Simulation summary

Sc6Ga2N in Fm-3m by r2SCAN meta-GGA -> formation energy -0.83 eV/atom
K2SeBr6 in Fm-3m by r²SCAN+rVV10 -> formation energy -1.01 eV/atom
IrSrBa$_{2}$ in Immm by r2SCAN meta-GGA -> shear modulus 9 GPa, Young's modulus 23 GPa
ZrTiC in C2/m by the RPA on formation and cohesion (on r²SCAN's orbitals) (remark: from hcp Zr and hcp Ti) -> formation energy by the RPA -0.68 eV per atom
Ir$_{2}$YP in I4$_{1}$/amd by r2SCAN meta-GGA -> shear modulus 78 GPa, Young's modulus 208 GPa
CuAl2-type Fe$_{2}$B by r²SCAN+DMFT at 600 K with a fixed double counting -> magnetic ions' share of the states at the poorer edge of the gap by DMFT, taken as 0 if there is no gap or a wide band sets it 0.00 %
WAlB in Cmcm by r2SCAN meta-GGA -> formation energy -0.33 eV/atom
SrS$_{3}$ in Aea2 by HSE06 hybrid DFT -> calculated least direct gap 2.13 eV, density 3.00 g/cm³, energy above competing phases 40 meV/atom
NiNbH$_{3}$ in Cmcm by r2SCAN meta-GGA -> shear modulus 70 GPa, Young's modulus 186 GPa
C$_{2}$N$_{2}$ in Pbca by diffusion Monte Carlo on cohesion (with LDA's fixed nodes) -> cohesive energy by diffusion Monte Carlo 5.50 eV per atom
MgGa2GeN4 in I-42m by r2SCAN meta-GGA -> formation energy -0.66 eV/atom
Al$_{2}$InN$_{3}$ in Cmc2$_{1}$ by r2SCAN meta-GGA -> density 4.89 g/cm³, energy above competing phases 42 meV/atom, cohesive energy 5.07 eV/atom
Li2MgH4 in Cmmm, reaction: release_H2 by the RPA on a reaction (on r²SCAN's orbitals) -> energy to give off H2 by the RPA 0.58 eV per molecule
Ni$_{3}$Ti$_{7}$ in P6$_{3}$mc by r2SCAN meta-GGA -> magnetic moment 0.00 μB/atom
SnLi$_{2}$S$_{3}$ in C2/c, (011) face by r2SCAN meta-GGA -> surface energy 0.47 J/m2
TaScC in Pmmn by r2SCAN meta-GGA -> magnetic moment 0.00 μB/atom